Calculated properties

Ba2V5As5 (space group I4/m); DFT-PBEsol; compression modulus: 69 GPa
CrTi3N (space group Pm-3m, #221); DFT (r2SCAN); compression modulus: 160 GPa
Th3BaON4 (space group R3m, #160); DFT (r2SCAN); compression modulus: 139 GPa
Mg2P2O6·10H2O (space group P-1, #2); r2SCAN+rVV10; compression modulus: 44 GPa
K2Fe5Ge6O19(OH)3 (space group P3); r2SCAN+U; compression modulus: 152 GPa
Fe2Sc3Si3 (space group Cmcm, #63); DFT (r2SCAN); compression modulus: 110 GPa
FeCoTe2 (space group Pc, #7); DFT (r2SCAN); compression modulus: 18 GPa
CaPb2SnTe2Se2 (space group P4/mmm); r2SCAN+rVV10; compression modulus: 49 GPa
VHf2O6 (space group P4_2/mnm, #136); r2SCAN+U; compression modulus: 236 GPa
CoCuO2 (space group P4_2/mmc, #131); r2SCAN+U; compression modulus: 150 GPa
chalcopyrite AgGaSe2 (space group I-42d); DFT (r2SCAN); compression modulus: 58 GPa; vs expt.: bulk modulus 54.8 GPa (chalcopyrite)
Mn4Cu3Li5O12 (space group C2/m, #12); r2SCAN+U; compression modulus: 129 GPa